bixbyite indium oxide [Ia-3, no. 206], Mg incorporated on the In sublattice, charge +1, spin 1, on the In site with 6 O at a mean 2.19 Å, about C1 symmetry, nucleus: O with 1 Mg at 2.08 Å and 3 In at 2.19 to 2.32 Å, 3.39 Å from the atom with the most spin; PBEsol on HSE06 geometries (remark: a lower, rearranged state exists); ¹⁷O isotropic hyperfine coupling constant: -11.2 MHz; ¹⁷O anisotropic hfi parameter (A∥ − a)/2: -20.9 MHz; eQV_zz/h at the ¹⁷O nucleus: -3.92 MHz; site spin magnetisation (Voronoi-cell integration): 0.272 electrons
monoclinic HfO2 [P21/c], Sn on Hf's site, charge -1, spin 1/2, about C1 symmetry, nucleus: O with 3 Hf at 2.09 to 2.21 Å and 1 Sn at 2.36 Å, 2.36 Å from the atom with the most spin; DD-PBE0 on HSE06 geometries (remark: this charge is never the stable one); ¹⁷O isotropic hyperfine coupling constant: -60.8 MHz; ¹⁷O anisotropic hfi parameter (A∥ − a)/2: -6.18 MHz; eQV_zz/h at the ¹⁷O nucleus: -1.36 MHz; site spin magnetisation (Voronoi-cell integration): 0.056 electrons
low quartz (silica), Mg-H pair (Mg_Si–H_i), charge 0, spin 1/2, about C1 symmetry, nucleus: O with 1 Si at 1.61 Å and 1 Mg at 1.89 Å, with the most spin; DD-PBE0 on HSE06 geometries; ¹⁷O isotropic hyperfine coupling constant: -43.1 MHz; ¹⁷O anisotropic hfi parameter (A∥ − a)/2: -82.5 MHz; eQV_zz/h at the ¹⁷O nucleus: -8.55 MHz; site spin magnetisation (Voronoi-cell integration): 0.518 electrons
alpha-alumina [R-3c, no. 167], C incorporated on the Al sublattice, charge +2, spin 1/2, about C1 symmetry, nucleus: O with 4 Al at 1.88 to 2.04 Å, 2.44 Å from the atom with the most spin; PBEsol on HSE06 geometries; ¹⁷O isotropic hyperfine coupling constant: -14.8 MHz; ¹⁷O anisotropic hfi parameter (A∥ − a)/2: -30.0 MHz; eQV_zz/h at the ¹⁷O nucleus: -1.34 MHz; site spin magnetisation (Voronoi-cell integration): 0.186 electrons